First-principles data

We ran RPBE on MnNiSSe (Pmc21, #26) ([100] axis strained uniaxially by +1%) and found that its magnetic moment per atom is 0.76 Bohr magnetons per atom. When HfCrNbN3 (Imm2, #44) (16 GPa) is calculated with PBE, the magnetic moment per atom is 0.35 Bohr magnetons per atom. We ran rVV10 on PtNi4 (R-3m, #166) ((0001) biaxial strain, ε = -1%) and found that its magnetic moment per atom is 0.59 Bohr magnetons per atom. We ran PBE+U on Ba2NiSe3O9 (P-1, #2) and found that its magnetic moment per atom is 0.13 Bohr magnetons per atom. We ran PBEsol on Hf2MoTiO8 (P-42m, #111) (remark: doubtful) and found that its magnetic moment per atom is 0.17 Bohr magnetons per atom. When K2NaNi2O4 (C2/c) is calculated with PBE+U, the magnetic moment per atom is 0.33 Bohr magnetons per atom. When MnIrGa2 (P4/mmm) is calculated with BLYP, the magnetic moment per atom is 0.57 Bohr magnetons per atom. We ran LDA on Cs3CoBr5 (I4/mcm, #140) (+2% biaxial (001) strain at constant perpendicular cell length) and found that its magnetic moment per atom is 0.33 Bohr magnetons per atom.